We ran r²SCAN on La11Ni4Ag9 (Cmmm) and found that its mean net atomic charge of La from Bader analysis is 1.26 e, its mean net atomic charge of Ni from Bader analysis is -1.05 e and its mean net atomic charge of Ag from Bader analysis is -1.07 e.
We ran r²SCAN on Ti3NbAl2C2 (P3m1, no. 156) and found that its average Bader volume of Ti is 10.0 Å³, its average Bader volume of Nb is 14.6 Å³, its average Bader volume of Al is 21.3 Å³ and its average Bader volume of C is 12.4 Å³.
When FrBa2Ni2F9 (R3m, no. 160) is calculated with r2SCAN+U, the minimum nickel–fluorine bond distance d_min is 1.96 angstrom, the minimum barium–fluorine bond distance d_min is 2.74 angstrom and the minimum francium–fluorine bond distance d_min is 2.97 angstrom.
We ran r²SCAN on Ba2TmReO6 (Fm-3m, no. 225) and found that its bulk modulus divided by modulus of rigidity is 2.17, its longitudinal speed of sound is 5.58 km/s, its transverse acoustic velocity is 2.98 km/s, its average sound speed v_avg is 3.33 km/s, its θD is 407 K and its κL,min is 1.1 W/(m K).
When Pd6PtAg (Fm-3m) is calculated with r²SCAN, the optical absorption per unit volume of a small spherical particle in water between 400 and 700 nm is 17 μm²/μm³ and the optical absorption per unit volume of a small spherical particle in water between 700 and 1350 nm is 2.8 μm²/μm³.
When ordered YPt2In0.5Ga1.5 (P-4m2, no. 115) is calculated with r²SCAN, the 5p orbital population per In atom (occupied states) is 2.2, the In 5p-band center vs. EF (occupied states) is -3.85 eV, the 4s orbital population per Ga atom (occupied states) is 1.2, the Ga 4s-band center vs. EF (occupied states) is -7.15 eV, the 4p orbital population per Ga atom (occupied states) is 2.3 and the Ga 4p-band center vs. EF (occupied states) is -3.61 eV.
We ran r2SCAN+rVV10 on Y3Se4 (C2/m, no. 12) and found that its reflectivity (450 nm) is 21 %, its reflectivity (550 nm) is 15 %, its reflectivity (633 nm) is 11 % and its reflectivity (650 nm) is 10 %.
When alpha-TeI is calculated with r2SCAN+rVV10, the mean net atomic charge of Te from Bader analysis is 0.27 e and the mean net atomic charge of I from Bader analysis is -0.27 e.
When Li2Sb(CO3)(PO4) (P2_1/m, no. 11) is calculated with r2SCAN + spin-orbit coupling, the spin splitting of the valence band is 0.00 meV, the VB spin-splitting coefficient α is 0.00 eV Å, the spin splitting of the conduction band is 0.00 meV and the spin-splitting coefficient α for conduction electrons is 0.00 eV Å.
We ran r2SCAN+rVV10 on ordered Ba2.5Sr2.5Bi3 (Amm2, no. 38) and found that its volume magnetization μ0M is 0.036 T.
When YScAs2 (R-3m) is calculated with r²SCAN, the bulk modulus B is 86 GPa.
We ran r2SCAN+rVV10 on CuMnIn2Se4 (I-42m) and found that its ρ × λ (worst axis) is 39.5 ×10⁻¹⁶ Ω m² and its current spin polarisation P is -1 %.